Compound; Symmetry; Case; Theory; Remark; Result
Zr3PtNi2Zn3(10-10); P-62m, No. 189; 12.0 Å thick film; r2SCAN meta-GGA; -; "average nearest-neighbor distance 2.558 angstrom; geometric slab thickness excluding atomic radii 10.48 angstrom; separation of the closest pair of atoms 2.486 angstrom"
Ba3Ti2PbO9; Amm2, No. 38; neutral vacant titanium site, calculated in a cell of 30 atoms; HSE06 hybrid DFT; doubtful: the run may have ended in a false, metastable or unconverged electronic or spin state; "computed largest gap near EF 0.632 eV; computed HOMO-LUMO gap 0.000 eV; M_tot per cell 4 μB; largest single-site spin moment (m_max) 0.827 μB"
Ca3InO; Pm-3m; neutral O vacancy, 35-atom cell, from the pure elements; HSE06 hybrid DFT; doubtful: it includes the strain energy of another functional's geometry; formation energy 6.23 eV
rutile SnO2; P42/mnm, No. 136; gold-for-tin substitution, 12.5% Au substitution; r2SCAN meta-GGA; -; computed HOMO-LUMO gap 0.000 eV
IrRhCoAl3(110); P4mm, No. 99; 4.2 Å thick film; DFT (PBEsol); -; E_surf 2.38 J m⁻²
Ru3Ga2Al; -; (010)-cut slab, approx. thickness: 13 Å, orientation: {110} (parent cubic basis), substitution: In for outermost Ga; HISS; -; work function 4.53 eV
In2ZrTe3(010); C2/m, No. 12; 12.8 Å thick film; HSEsol; doubtful: it includes the strain energy of another functional's geometry; E_surf 0.53 J m⁻²
MgTiTa; P4/nmm; (110) surface, 9.2 Å film; DFT (PBEsol); -; density of states N(E) averaged over approximately EF ± 0.2 eV 1.140 states/eV per atom
ordered Mg0.5Zn0.5La(110); P4/mmm, No. 123; 10.7 Å thick film; r2SCAN+SOC; doubtful: it includes the strain energy of another functional's geometry; E_surf 0.83 J m⁻²
ordered RuGe0.2Si0.8; P4/mmm, No. 123; -; PET-OMAD-S (machine-learned potential); -; bulk elastic modulus 243 GPa
ordered Ge1.5Si1.5N4; R3, No. 146; bismuth-for-germanium substitution, sublattice concentration 1/6; r2SCAN meta-GGA; -; "a-axis length 9.470 angstrom; c 5.874 angstrom; average bond length at the dopant site (4 nearest neighbors) 2.156 angstrom; relative change in volume per atom 4.933 %"
LiTaCoAl; F-43m; -; DFT-LDA; -; refractive index difference ne − no 0.000
RhPd2Cu5(100); I4/mmm, No. 139; 9.5 Å thick film; r2SCAN meta-GGA; -; work function 4.91 eV
Zr5Ge3N; P63/mcm, No. 193; neutral vacant nitrogen site, calculated in a cell of 36 atoms; r2SCAN meta-GGA; -; density of states N(E) averaged over approximately EF ± 0.4 eV 0.449 states/eV per atom
chalcopyrite MgSiP2; -; tin-for-magnesium substitution, sublattice concentration 1/10; r2SCAN meta-GGA; -; "a-axis length 5.790 angstrom; c 10.06 angstrom; average bond length at the dopant site (4 nearest neighbors) 2.746 angstrom; relative change in volume per atom 1.089 %"
LaSc2Rh9; C2/m; -; r2SCAN meta-GGA; -; density of states N(E) averaged over approximately EF ± 0.4 eV 0.946 states/eV per atom
FeAl3; P42/mnm; (001) surface, 15.7 Å film; HSEsol; -; computed electronic band gap 0.50 eV
Rb2MgZn2Se4(010); C2/m, No. 12; 4.0 Å thick film; DFT (PBEsol); -; E_surf 0.40 J m⁻²
CuGeAsS; R3m, No. 160; -; HSE12s; doubtful; computed minimum direct band gap 0.551 eV
Heusler MnCo2Ge; -; -; PBEsol+DMFT; -; "largest long-lived d-shell local moment in the paramagnetic state 3.403 μB; largest instantaneous d-shell moment m_inst 3.582 μB"
Bi2AsS2; C2/m; -; r2SCAN meta-GGA; -; formation energy from the elements -0.29 eV atom⁻¹
ordered Cs0.5Rb0.5ICl6; R-3m, No. 166; -; r2SCAN meta-GGA; -; "hole conductivity effective mass (directional harmonic mean) 1.187 m_0; median optical transition energy E_med 4.527 eV; energy relative to the composition-weighted average of CsICl6 and RbICl6 in their R-3m forms -0.436 meV per atom"
Ir2Si; Fm-3m; (311) surface, 11.8 Å film; mBEEF; doubtful: it includes the strain energy of another functional's geometry; E_surf 2.61 J m⁻²
ScGe2; Cmcm, No. 63; arsenic-for-germanium substitution (next to 2 Ge and 6 Sc), sublattice concentration 1/36; DFT (PBEsol); -; substitutional energy -0.53 eV